[r²SCAN+D3(BJ)-ATM+SOC] Ti2MoSb in P4/mmm, Ta substituting for Ti, 1 in 16: DOS near EF (about ±0.4 eV) = 0.638 states/eV per atom
[r²SCAN+rVV10] CoPtCu (110) in P4mm, 7.6 Å thick layer: magnetic moment = 0.71 μB/atom
[HISS] Sr2PbSnO6 (010) in P2_1/c, 11.8 Å thick layer (remark: doubtful: it includes the strain energy of another functional's geometry): specific surface energy = 1.20 J/m²
[HSE06] Ni2AgAl3 (11-20) in P3m1, 4.2 Å thick layer (remark: doubtful): DOS near EF (about ±0.2 eV) = 0.470 states/eV per atom
[HSE06] Nb2VWC3 in R3m, neutral carbon-site vacancy (site 3 of 3), supercell size: 28 atoms: DOS near EF (about ±0.4 eV) = 0.419 states/eV per atom
[rev-vdW-DF2] ZnCoTe2O6 in P2_1/c (remark: doubtful: it includes the strain energy of another functional's geometry): mixing energy relative to CoTeO3 and ZnTeO3 in the Pnma structure = 1.477 meV/atom
[HSE06] GaAl2AsSb2 in I-4m2: V/N = 27.0 Å³ per atom
[r2SCAN] Pt3PdCo2Si6 in Pmm2: DOS near EF (about ±0.4 eV) = 0.271 states/eV per atom, polycrystalline shear modulus in the Voigt-Reuss-Hill approximation = 82.66 GPa, E_VRH = 217.1 GPa, isotropic Poisson ratio (VRH) = 0.313, longitudinal sound speed in the polycrystalline material = 5.465 km/s, transverse elastic wave velocity in the polycrystal = 2.850 km/s
[PBEsol] Ta2Ru3IrAl2 (110) in P4mm, 6.5 Å thick layer: specific surface energy = 2.42 J/m²
[PET-OMat-S (machine-learned potential)] Ti2FeIr (110) in P4/mmm, 4.2 Å thick layer: specific surface energy = 2.05 J/m²
[HSE06] Mn2Au3Al in P4mm: DOS near EF (about ±0.4 eV) = 0.222 states/eV per atom, spin polarization near the Fermi level = 6.18 %, maximum site-projected spin moment = 4.446 Bohr magnetons
[HSE12s] Zr4Ni7PdSb4 in Pm, intermediate pair configuration (remark: doubtful: it includes the strain energy of another functional's geometry): defect–defect interaction energy (negative if attractive) = -0.038 eV